Calculated properties

ordered CsCl₀.₅Br₀.₅ (space group C2/m) (-0.8% equibiaxial strain in (001)) was studied in DFT (PBE) (remark: doubtful), where its directionally averaged hole effective mass (harmonic mean) equals 2.496 m₀.
Pb₂ZrTiO₆ (space group I4/m) was studied in DFT (PBE), where its directionally averaged hole effective mass (harmonic mean) equals 0.714 m₀.
cubic BaTiO₃ (space group Pm3̄m) (-3.6% [110] uniaxial strain) was studied in DFT (PBEsol) (remark: doubtful), where its directionally averaged hole effective mass (harmonic mean) equals 0.564 m₀.
Cu₂GaAlTe₄ (space group I4̄) (+2.4% [100] uniaxial strain, lateral dimensions fixed) was studied in PBE+D3(BJ) (remark: doubtful: the gap is so narrow that the bands may be inverted), where its directionally averaged hole effective mass (harmonic mean) equals 0.097 m₀.
MgGeSi₂O₇ (space group C2) was studied in DFT (PBEsol) (remark: doubtful), where its directionally averaged hole effective mass (harmonic mean) equals 2.801 m₀.
Within DFT (PBE), ScGaAl2N4 (space group Cm) (at 2.5 GPa) is found to have a directionally averaged hole effective mass (harmonic mean) of 2.191 m₀.
Within DFT (LDA), CuSn2SbCl8 (space group P4mm) is found to have a directionally averaged hole effective mass (harmonic mean) of 0.983 m₀.
Within DFT (PBEsol), double perovskite Sr₂NiMoO₆ (space group I4/m) (remark: doubtful) is found to have a directionally averaged hole effective mass (harmonic mean) of 0.705 m₀.
Within vdW-DF-cx, Mg₅Zn₂O₇ (space group Immm) is found to have a directionally averaged hole effective mass (harmonic mean) of 1.610 m₀.
YInN2 (space group R-3m) was studied in LDA (VWN), where its directionally averaged hole effective mass (harmonic mean) equals 0.619 m₀.
Pb₂SnTiO₆ (space group P4/mmm) was studied in DFT (PBE), where its directionally averaged hole effective mass (harmonic mean) equals 0.483 m₀.
Hf3SiO8 (space group P2/m) (at 10 GPa) was studied in GLLB-SC, where its directionally averaged hole effective mass (harmonic mean) equals 2.230 m₀.
Within optB88-vdW, SbNbCl₈ (space group Cmmm) is found to have a directionally averaged hole effective mass (harmonic mean) of 1.053 m₀.
Ba2TiSnO6 (space group Amm2) (-1% uniaxial strain along [001]) was studied in DFT (PBE) (remark: doubtful), where its directionally averaged hole effective mass (harmonic mean) equals 1.254 m₀.
Within DFT (LDA), wurtzite GaP (space group P6₃mc) (-0.75% equibiaxial strain in (0001)) is found to have a directionally averaged hole effective mass (harmonic mean) of 0.255 m₀, an elastic strain energy of 1.578 meV/atom and a direction-averaged in-plane stress σip (positive for tension) of -1.622 GPa. Experiment gives unstrained GaP (phase not stated) a hole mass of 0.6 m_e (4 K).
Within revTPSS, SnSi7C8 (space group R3m) (+1.2% shear strain between [0001] and [1-100]) is found to have a directionally averaged hole effective mass (harmonic mean) of 0.595 m₀.